First-principles data

ordered Zn$_{0.25}$Cd$_{0.75}$Se in P$\bar{4}$3m
functional: SCAN+rVV10
remark: doubtful: it includes the strain energy of another functional's geometry
alloy formation enthalpy from the F$\bar{4}$3m parent compounds ZnSe and CdSe: 9.727 meV atom⁻¹

ordered Zn$_{0.5}$Cd$_{0.5}$Se in P$\bar{4}$m2
functional: DFT (LDA)
remark: doubtful: it includes the strain energy of another functional's geometry
alloy formation enthalpy from the F$\bar{4}$3m parent compounds ZnSe and CdSe: 12.83 meV atom⁻¹